Simulation summary

Task: estimate the PBEsol result for NbPd2Au in R-3m.
Answer: bulk modulus B 187 GPa